First-principles data

r²SCAN run on monoclinic ordered Ba0.2Ca0.8Te [C2/m, no. 12], neutral calcium monovacancy (V_Ca) (site 2 of 2), periodic cell with 30 atoms (remark: doubtful: the moment doesn't fit the electron count, so bands are partly filled on this k-mesh) finished: total spin magnetic moment of the cell = 1.247 μB, maximum spin magnetic moment on a single atom = 0.125 μB
PBEsol run on tetragonal MoCoGa [I4mm, no. 107], neutral gallium monovacancy (V_Ga), periodic cell with 27 atoms (remark: doubtful) finished: total spin magnetic moment of the cell = 0.000 μB
TPSSh run on tetragonal ordered K0.5Na0.5MgP [P4mm, no. 99], tellurium incorporated on the phosphorus sublattice (Te_P) (site 2 of 2), on 1 of 8 sublattice sites (remark: doubtful: the k-mesh, or the interpolation on it, may be too coarse) finished: total spin magnetic moment of the cell = 0.500 μB, maximum spin magnetic moment on a single atom = 0.010 μB
GAM run on tetragonal Rb3NiO2 [P41212, no. 92], neutral rubidium monovacancy (V_Rb) (4-fold site), periodic cell with 24 atoms finished: total spin magnetic moment of the cell = 5.001 μB, maximum spin magnetic moment on a single atom = 0.966 μB
SOGGA11 run on trigonal ordered In0.625Ga0.375Se [P3m1, no. 156], zinc incorporated on the indium sublattice (Zn_In) (site 5 of 5), on 1 of 15 sublattice sites (remark: doubtful) finished: total spin magnetic moment of the cell = 0.002 μB, maximum spin magnetic moment on a single atom = 0.000 μB
MGGAC run on tetragonal KNaWO2F4 [P4/nmm, no. 129], nitrogen incorporated on the oxygen sublattice (N_O) (site 1 of 2), 12.5% N-doped finished: total spin magnetic moment of the cell = 0.999 μB, maximum spin magnetic moment on a single atom = 0.513 μB
r2SCAN+D3(BJ)-ATM run on rhombohedral ordered Cd0.25Zn0.75O [R-3m, no. 166], aluminum incorporated on the zinc sublattice (Al_Zn) (site 2 of 2), 16.7% Al-doped (remark: doubtful) finished: total spin magnetic moment of the cell = 0.120 μB, maximum spin magnetic moment on a single atom = 0.038 μB
r²SCAN run on Rb3KCu2P2 [Pm], neutral P vacancy (8-fold site), 32-atom cell finished: total spin magnetic moment of the cell = 1 μB, maximum spin magnetic moment on a single atom = 0.050 μB